According to DFT-PBEsol, LaY₂LuO₆(112̄0) (#156) (film 7.4 angstroms in thickness) has an electron affinity of 1.5 eV.
At the DFT-PBE level, rubidium hexafluorohafnate (#164) shows a formation energy of -3.5 eV per atom.
At the DFT-PBEsol level, β-tin(IV) nitride(0001) (film 3.5 angstroms in thickness) (remark: doubtful: it includes the strain energy of another functional's geometry) shows a surface energy of 0.9 J/m².
At the optB88-vdW level, a thin film exposing the (0001) face of niobium disilicide (approximately 9 Å thick) shows a density of states within about 0.2 eV of the Fermi level of 0.785 states/eV per atom.